Q: What does HSE06 give for a neutral In-on-Ga antisite (next to 3 As and 1 P) in In$_2$GaPAs$_2$ [Pm] (24-atom supercell)?
A: The theoretical maximum gap around the Fermi energy is 0.745 eV and the theoretical gap between the highest occupied and lowest unoccupied levels is 0.745 eV.

Task: estimate the HSE06 result for S substituting for N in Ga7N3As4 [R3] (1 in 6).
Answer: theoretical maximum gap around the Fermi energy 0.977 eV and theoretical gap between the highest occupied and lowest unoccupied levels 0.000 eV

Q: What does HISS give for Sr$_2$GeO$_4$ [P2$_1$/c]?
A: The theoretical maximum gap around the Fermi energy is 6.466 eV and the theoretical gap between the highest occupied and lowest unoccupied levels is 6.466 eV.

Task: estimate the DD-RSH-CAM result for thortveitite-type Sc$_2$Si$_2$O$_7$.
Answer: theoretical maximum gap around the Fermi energy 8.633 eV and theoretical gap between the highest occupied and lowest unoccupied levels 8.633 eV